Calculated properties

Task: estimate the r2SCAN result for orthorhombic TaVMo<sub>2</sub> (space group Pmma, #51).
Answer: volume per atom 16 Å³/atom

Task: estimate the r2SCAN result for monoclinic KTl<sub>2</sub>PdF<sub>6</sub> (space group P2<sub>1</sub>/c, #14).
Answer: volume per atom 18 Å³/atom

Task: estimate the r2SCAN+U result for monoclinic Pu<sub>2</sub>OCl<sub>3</sub> (space group C2/m, #12).
Answer: volume per atom 24 Å³/atom

Q: What does r2SCAN give for tetragonal LaYGa (space group P4/nmm, #129)?
A: The volume per atom is 30 Å³/atom.